DFT results

Crystal  Space group  Method  Result
NH2BrO4  P1  r2SCAN+D4  computed electronic band gap 3.74 eV
UPtGa  P-62m, hexagonal  r2SCAN  mean atomic volume 19.9 Å³/atom
CaNi₂As₂  I4/mmm, tetragonal  r2SCAN+rVV10  ρ_calc 6.33 g/cm3; cohesive energy of the solid 4.37 eV/atom; total DOS at the Fermi energy 0.452 per eV per atom
Pb₂P₂Se₆  P2₁/c, monoclinic  r2SCAN  mean atomic volume 26.8 Å³/atom
Li2Ta2Ir3Al  R3m  PBE  formation energy -0.56 eV/atom
SrNi₂F₆  Fm-3m, cubic  r2SCAN linear response, mean field  mean-field Néel temperature T_N from linear-response theory 459 K
CeRhGe2  Cmcm  PBE  ρ_calc 8.03 g/cm3; decomposition energy (negative if stable) 24 meV/atom; cohesive energy of the solid 5.18 eV/atom; total DOS at the Fermi energy 1.29 per eV per atom
Ce₃Sb  Pm-3m, cubic  PBE  formation energy -0.57 eV/atom